Task: estimate the ωB97X-D3(BJ) result for the reactant complex (RC) for ZrCl4 + (CH3)2NNH2 → Zr(CH3N(CH3)NH)Cl3 + HCl (protolysis, gas phase) (calculated as a singlet).
Answer: d(Zr–Cl) for the bond broken by the reaction 2.41 angstrom, Zr-Cl Mayer bond order (bond broken by the reaction) 0.91, d(H–N) for the bond broken by the reaction 1.01 angstrom, H-N Mayer bond order (bond broken by the reaction) 0.94, r(Zr–N) for the bond made in the reaction 2.36 angstrom and Mayer bond order of the new Zr–N bond made by the reaction 0.66